Simulation summary

Crystal & Case & Functional & Remark & Pt 4f7/2 binding energy (referenced to the Fermi level, calibrated to one measured line) [eV] \\
\hline
clean NiSi(010) (Pnma setting, b the shortest axis) & Pt atom (in C2H6Pt; bonded to 2 C, and to 2 Si and 2 Ni of the surface) of reacted Pt(MeCp)Me3 (split into C2H6Pt (on Ni and Si), C6H7 (on Ni and Si) and CH3 (on Si)), adsorbate coverage of 0.89 per nm² & PBEsol ΔSCF on r²SCAN+rVV10 geometries & its lab check passed, but had no case like this; the thin slab distorts; the surface is metastable, as it has a lower form; its calibration, in a metal, may not carry over; other products may be lower; less sure for a transition metal in a compound & 71.97 \\